First-principles data

When ThOF2 (phase not stated) is measured, the formation enthalpy is -401 kcal/mol (298 K). According to r2SCAN meta-GGA, ThOF2 [Pnma, no. 62] has an enthalpy of formation of -4.3 eV per atom.
According to r2SCAN+rVV10, CsHoZnSe3 [Cmcm] has an enthalpy of formation of -1.7 eV per atom.